Computed values

anosovite-type Ta3N5, K-for-Ta substitution, 8f site, CN = 6 (N), mean bond length 2.09 Å, with elemental-phase reservoirs; HSE06 (remark: a hybrid suits this metal reservoir poorly; not checked against measurements); defect formation energy at mid-gap 7.41 eV; equilibrium charge state for a mid-gap Fermi level 2 e; formation energy (charge +4, Fermi level at VBM) 4.44 eV; formation energy (charge +2, Fermi level at VBM) 5.14 eV; formation energy (charge -2, Fermi level at VBM) 10.74 eV
2H-MoSe2, Au in an interstitial position, chemical potentials referenced to the elemental phases; r2SCAN+rVV10 with HSE06 band edges (remark: a lower state may be missing; not checked against measurements); defect formation energy at mid-gap 2.56 eV; equilibrium charge state for a mid-gap Fermi level 1 e
zinc-blende GaSb, vanadium-for-Ga substitution, chemical potentials referenced to the elemental phases; rev-vdW-DF2 with HSE06 band edges (remark: an unsure finite-size correction; not checked against measurements); defect formation energy at mid-gap 1.65 eV; equilibrium charge state for a mid-gap Fermi level 0.00 e
wurtzite CdS (space group P63mc), interstitial Au, with the pure elements as reservoirs; r2SCAN+rVV10 with HSE06 band edges (remark: a lower state may be missing; not checked against measurements); defect formation energy at mid-gap 1.12 eV; equilibrium charge state for a mid-gap Fermi level 1 e
zinc-blende AlAs, Re-for-Al substitution, chemical potentials referenced to the elemental phases; rev-vdW-DF2 with HSE06 band edges (remark: not checked against measurements); defect formation energy at mid-gap 4.05 eV; equilibrium charge state for a mid-gap Fermi level 0.00 e
2H-MoTe2 (space group #194), I-for-Te substitution, chemical potentials referenced to the elemental phases; HSE06 (remark: not checked against measurements); defect formation energy at mid-gap 0.95 eV; equilibrium charge state for a mid-gap Fermi level 1 e; formation energy (charge +1, Fermi level at VBM) 0.34 eV; formation energy (charge 0, Fermi level at VBM) 1.12 eV; formation energy (charge -1, Fermi level at VBM) 2.19 eV
ordered Ga0.25Al0.75P (space group #215), Ce-for-Ga substitution, ordered compound, μi set to the pure elements; r2SCAN with HSE06 band edges (remark: not converged with the cell's size; not checked against measurements); defect formation energy at mid-gap 0.22 eV; equilibrium charge state for a mid-gap Fermi level 0.00 e
orthorhombic Sb2Se3 (space group #62), N in an interstitial position, chemical potentials referenced to the elemental phases; rev-vdW-DF2 with HSE06 band edges (remark: a lower state may be missing; not checked against measurements); defect formation energy at mid-gap 1.84 eV; equilibrium charge state for a mid-gap Fermi level -1 e
ZrSiO4 (space group I41/amd), Na on Zr's site, with the pure elements as reservoirs; rev-vdW-DF2 with HSE06 band edges (remark: an unsure finite-size correction; not checked against measurements); defect formation energy at mid-gap 8.03 eV; equilibrium charge state for a mid-gap Fermi level -3 e
zinc-blende CdTe (space group F-43m), interstitial P, with the pure elements as reservoirs; HSE06 (remark: a lower state may be missing; not checked against measurements); defect formation energy at mid-gap 2.74 eV; equilibrium charge state for a mid-gap Fermi level 1 e; formation energy (charge +3, Fermi level at VBM) 1.94 eV; formation energy (charge +1, Fermi level at VBM) 1.95 eV; formation energy (charge 0, Fermi level at VBM) 2.86 eV; formation energy (charge -1, Fermi level at VBM) 3.96 eV
rhombohedral BaTiO3, S-for-O substitution, chemical potentials referenced to the elemental phases; rev-vdW-DF2 with HSE06 band edges (remark: not checked against measurements); defect formation energy at mid-gap 4.17 eV; equilibrium charge state for a mid-gap Fermi level 0.00 e
zinc-blende ZnS, Gd-for-Zn substitution, chemical potentials referenced to the elemental phases; r2SCAN with HSE06 band edges (remark: the guest's 4f shell is frozen; not checked against measurements); defect formation energy at mid-gap -1.71 eV; equilibrium charge state for a mid-gap Fermi level 1 e
zinc-blende ZnSe, Er-for-Zn substitution, chemical potentials referenced to the elemental phases; r2SCAN with HSE06 band edges (remark: the guest's 4f shell is frozen; not checked against measurements); defect formation energy at mid-gap -1.81 eV; equilibrium charge state for a mid-gap Fermi level 1 e
ordered Hf0.5Zr0.5O2 (space group #65), Rh-for-Hf substitution, chemical potentials referenced to the elemental phases; rev-vdW-DF2 with HSE06 band edges (remark: not checked against measurements); defect formation energy at mid-gap 8.54 eV; equilibrium charge state for a mid-gap Fermi level -1 e
ordered Mg0.125Zn0.875Se (space group #216), As-for-Zn substitution, ordered alloy, 4b site with 4 Se nearest neighbors at an average distance of 2.47 Å, chemical potentials set to those of the pure elements; HSE06 (remark: not checked against measurements); defect formation energy at mid-gap 3.07 eV; equilibrium charge state for a mid-gap Fermi level 1 e; formation energy (charge +2, Fermi level at VBM) 1.63 eV; formation energy (charge +1, Fermi level at VBM) 1.82 eV; formation energy (charge 0, Fermi level at VBM) 3.61 eV; formation energy (charge -1, Fermi level at VBM) 5.79 eV
ordered In0.5Al0.5P (space group #115), Ir-for-In substitution, chemical potentials referenced to the elemental phases; HSE06 (remark: a hybrid suits this metal reservoir poorly; not checked against measurements); defect formation energy at mid-gap 1.78 eV; equilibrium charge state for a mid-gap Fermi level 0.00 e; formation energy (charge +2, Fermi level at VBM) 0.90 eV; formation energy (charge +1, Fermi level at VBM) 1.08 eV; formation energy (charge 0, Fermi level at VBM) 1.78 eV; formation energy (charge -1, Fermi level at VBM) 3.12 eV
rutile GeO2 (space group #136), K-for-Ge substitution, chemical potentials referenced to the elemental phases; HSE06 (remark: not checked against measurements); defect formation energy at mid-gap 10.11 eV; equilibrium charge state for a mid-gap Fermi level -3 e; formation energy (charge +2, Fermi level at VBM) 9.78 eV; formation energy (charge -1, Fermi level at VBM) 12.48 eV; formation energy (charge -2, Fermi level at VBM) 14.01 eV; formation energy (charge -3, Fermi level at VBM) 15.78 eV
HfSiO4 (space group #141), Er-for-Si substitution, chemical potentials referenced to the elemental phases; r2SCAN with HSE06 band edges (remark: not converged with the cell's size; the guest's 4f shell is frozen; not checked against measurements); defect formation energy at mid-gap 2.78 eV; equilibrium charge state for a mid-gap Fermi level -1 e
Dy2O3 (space group #206), Ba-for-Dy substitution, Wyckoff 8a site with 6 O neighbours, mean distance 2.28 Å, chemical potentials set to the elemental phases; HSE06 (remark: the guest's 4f shell is frozen; not checked against measurements); defect formation energy at mid-gap 4.19 eV; equilibrium charge state for a mid-gap Fermi level -1 e; formation energy (charge +1, Fermi level at VBM) 5.20 eV; formation energy (charge -1, Fermi level at VBM) 6.92 eV
ferroelectric LiTaO3 (space group #161), W in an interstitial position, chemical potentials referenced to the elemental phases; HSE06 (remark: a lower state may be missing; an unsure finite-size correction; the guest may have taken a host atom's site; a hybrid suits this metal reservoir poorly; not checked against measurements); defect formation energy at mid-gap -1.77 eV
wurtzite BeO (space group P63mc), interstitial Ta, with the pure elements as reservoirs; HSE06 (remark: a lower state may be missing; the guest may have taken a host atom's site; a hybrid suits this metal reservoir poorly; not checked against measurements); defect formation energy at mid-gap 12.48 eV; equilibrium charge state for a mid-gap Fermi level 2 e; formation energy (charge +4, Fermi level at VBM) -3.61 eV; formation energy (charge +3, Fermi level at VBM) -0.84 eV; formation energy (charge +1, Fermi level at VBM) 8.50 eV
α-Ga2O3, Ir-for-Ga substitution, chemical potentials referenced to the elemental phases; rev-vdW-DF2 with HSE06 band edges (remark: not checked against measurements); defect formation energy at mid-gap 3.85 eV; equilibrium charge state for a mid-gap Fermi level 1 e
InAl3P4 (space group P-43m), interstitial Pt, an ordered alloy, with the pure elements as reservoirs; r2SCAN with HSE06 band edges (remark: a lower state may be missing; not checked against measurements); defect formation energy at mid-gap 1.37 eV; equilibrium charge state for a mid-gap Fermi level 0.00 e
ordered Mg0.5Zn0.5Se (space group #115), Pt in an interstitial position, ordered compound, μi set to the pure elements; rev-vdW-DF2 with HSE06 band edges (remark: a lower state may be missing; not checked against measurements); defect formation energy at mid-gap 1.85 eV; equilibrium charge state for a mid-gap Fermi level 0.00 e
galena (PbS) (space group #225), Mn-for-Pb substitution, chemical potentials referenced to the elemental phases; HSE06 (remark: a hybrid suits this metal reservoir poorly; not checked against measurements); defect formation energy at mid-gap -1.37 eV; equilibrium charge state for a mid-gap Fermi level 0.00 e; formation energy (charge 0, Fermi level at VBM) -1.37 eV
c-BN, Sc-for-B substitution, chemical potentials referenced to the elemental phases; HSE06 (remark: a hybrid suits this metal reservoir poorly; not checked against measurements); defect formation energy at mid-gap 5.80 eV; equilibrium charge state for a mid-gap Fermi level 0.00 e; formation energy (charge 0, Fermi level at VBM) 5.80 eV
ferroelectric SrBi2Ta2O9, Mn in an interstitial position, chemical potentials referenced to the elemental phases; r2SCAN with HSE06 band edges (remark: a lower state may be missing; not checked against measurements); defect formation energy at mid-gap -2.34 eV; equilibrium charge state for a mid-gap Fermi level 3 e
cubic CaF2, Br-for-F substitution, chemical potentials referenced to the elemental phases; HSE06 (remark: not checked against measurements); defect formation energy at mid-gap 5.24 eV; equilibrium charge state for a mid-gap Fermi level 0.00 e; formation energy (charge +2, Fermi level at VBM) 0.65 eV; formation energy (charge 0, Fermi level at VBM) 5.24 eV
ordered In0.25Al0.75As (space group #215), Ni-for-Al substitution, ordered compound, μi set to the pure elements; rev-vdW-DF2 with HSE06 band edges (remark: not checked against measurements); defect formation energy at mid-gap 2.05 eV; equilibrium charge state for a mid-gap Fermi level -1 e
ordered Mg0.75Cd0.25Te (space group #215), Bi-for-Mg substitution, ordered compound, μi set to the pure elements; r2SCAN+rVV10 with HSE06 band edges (remark: not checked against measurements); defect formation energy at mid-gap 2.62 eV; equilibrium charge state for a mid-gap Fermi level 1 e
tellurobismuthite (Bi2Te3), Sb-for-Bi substitution, chemical potentials referenced to the elemental phases; r2SCAN+rVV10 with HSE06 band edges (remark: not checked against measurements); defect formation energy at mid-gap 0.35 eV; equilibrium charge state for a mid-gap Fermi level 0.00 e
ordered AlSb0.5As0.5 (space group #115), P in an interstitial position, ordered compound, μi set to the pure elements; HSE06 (remark: a lower state may be missing; not checked against measurements); defect formation energy at mid-gap 2.27 eV; equilibrium charge state for a mid-gap Fermi level 0.00 e; formation energy (charge +1, Fermi level at VBM) 1.82 eV; formation energy (charge 0, Fermi level at VBM) 2.27 eV; formation energy (charge -1, Fermi level at VBM) 3.00 eV